Simulation summary

CsCl-type PdAl was studied in r2SCAN, where its lattice constant a equals 3.051 Å. When it is measured, a = 3.036 Å (CsCl type, high-temperature form).

A nanosheet of TiPtSe4 [C2/m, #12] (thickness of 3 layers) was studied in r2SCAN+D3(BJ), where its cleavage energy equals 0.45 J/m2.

Ag substituting for Sn in Ca2SnTe3 [C2/m] (1 in 5) was studied in LDA, where its calculated widest gap near the Fermi level equals 1.387 eV and its calculated gap between filled and empty levels equals 0.000 eV.

Within MACE-MPA-0 (machine-learned potential), the neutral Sn vacancy (V_Sn) (6-fold site) in Mn3Sn2S2 [R-3m, #166] (28 atoms per supercell, pure elements as reference) is found to have a defect formation energy of 1.55 eV.

Within HSE06, S substituting for As (6-fold site) in SrCaZnAs2 [Cmc21] (1 in 12) (remark: doubtful) is found to have a substitution energy of 0.01 eV.

Within EAM (force field), the (001) surface of Ta10W [C2/m] (12.3 Å film) is found to have a surface energy of 2.52 J/m2.

The neutral Cu vacancy (V_Cu) (site 4 of 11) in Cu11Sb3 [Pm, #6] (28-atom supercell, Cu-rich conditions) was studied in HSE06 (remark: doubtful: it includes the strain energy of another functional's geometry), where its defect formation energy equals 0.44 eV.

Ir3Ni7 [C2/m] was studied in r2SCAN, where its energy of formation equals 0.07 eV/atom.